Computed values

Compound, Case, Functional, Result
aqueous species VOF₄(H₂O)⁻, "distorted octahedral, S = 0", B3LYP-D4/C-PCM with no outer waters, bond distance between V and F 1.823 Å; V–oxo bond length 1.573 Å; distance between vanadium and the coordinated water oxygen 2.501 Å
uncharged aqueous species [VOF₂(OH)(H₂O)₂], "distorted octahedral, S = 0", B3LYP-D4/C-PCM with no outer waters, bond distance between V and F 1.813 Å; V–oxo bond length 1.571 Å; V–O distance to the hydroxido ligand 1.781 Å; shortest V–O(aqua) bond length 2.164 Å; maximum V–O(water) bond length 2.393 Å